| crystal | space group | case | theory | degree of anharmonicity σ at 600 K from SCPH with a machine-learning interatomic potential, neglecting zero-point vibrations |
|---|---|---|---|---|
| Tc4FeAl5 | Pmmm | temperature: 600 | PET-OMat, anharmonic (SCPH), on a structure that the potential relaxed and DFT didn't | 0.63 |